With transition-state theory on r²SCAN+rVV10 (no better than guessing on published processes), we obtain for the initial uptake of Ge2H6 with no inhibitor on bare Si(100), with buckled dimers (p(2×2)) versus amorphous SiO2 with 4.1 OH per nm² (precursor at 10 Pa) (remark: this method missed its lab check on sticking probabilities; first steps on ideal surfaces, not a film's selectivity; one patch of a glass that a learned potential made; the limits are for a further step that takes 1 s or no time; the slab has a lower form; this approach missed its lab check on selectivity) a log10 relative uptake rate (bare Si vs. SiO2, 600 °C, lower limit) of 9.7 and an upper bound on log10 of the ratio of the uptake rate on bare Si to that on SiO2 at 600 °C of 11.0.